compound	space group	method	compression modulus [GPa]	observed
GaNi3Zn3	#166	PET-OMat-S (machine-learned potential)	126	-
Al5CaRh	#123	HSE06	86	-
Au2CsK2RbSb2	#6	MACE-MPA-0 (machine-learned potential)	18	-
Bi3Ir4P4Sb	#1	PET-OMat-S (machine-learned potential)	133	-
Nb5Sn2Ta	#115	PBEsol	179	-
TaNb2W2Mo	Cmmm	PBEsol	249	-
Ga2HfTi3	#164	PBEsol	129	-
CuHf2Sn	#123	PBEsol	124	-
AgMnInTe3	P1	PBEsol	43	-
Ba2Pb2As2O	I4/mmm	HSE06	47	-
Li3AsSe3S	Cm	PBEsol	28	-
CoGeIrMn	#216	LDA	254	-
alpha-Ti	P63/mmc	PBEsol	119	bulk modulus 107 GPa (hcp, polycrystal)
MoTi3C4	I4/mmm	PET-MAD-S 1.6 (machine-learned potential)	260	-
MgCuGaSe3	Cm	PBEsol	61	-
C2GaNiW4	#187	PBEsol	251	-
Ca2FeO3	Immm	PET-OMat-S (machine-learned potential)	87	-
AuHfNbTi	#99	PBEsol	151	-
GaIn2Se3	#12	PET-OMat-S+D3(BJ) (machine-learned potential)	25	-
Cu4IrNb	#216	MACE-MPA-0 (machine-learned potential)	232	-
LaMgPtGe2	I-4m2	HSE06	100	-
barium dititanate	#59	PBEsol	63	-
BeHg4S4Se	#160	PBEsol	61	-
HgSeTe2Zn2	#8	Stillinger-Weber (force field)	58	-